Formula	Symmetry	System	expt.	Method	Calculated VBM–CBM gap [eV]
GeS2	P21/c	-	GeS2 (amorphous): optical gap = 3.07 eV	HSE06+D3	3.70
Li1 S3 Ta1	Pnma	+3% biaxial strain in the (010) plane, other dimensions held	-	evGW0@r²SCAN	2.12
LaNiO6Br	P312	spins 120° spiral	-	HSE06 hybrid DFT	2.04
Ag1 C2 Rb1	P42/mmc	on the lattice of CsAgC2	-	HSE06 hybrid DFT	3.93
Ca2 O4 Sn1	Pbam	+2% biaxial strain in the (100) plane	unstrained Ca2 O4 Sn1 (Pbam): band gap = 5.05 eV	r2SCAN meta-GGA	3.27
InAl2P2As	P3m1	-	-	r2SCAN meta-GGA	1.17
Sc2Bi2TeSe	P4mm	+2% biaxial strain in the (100) plane, other dimensions held	-	r²SCAN+rVV10	0.00
Hf1 S2 Se2 Sn2 Te2	C2/m	on the lattice of TiSn2S2Te2Se2	-	rev-vdW-DF2	0.00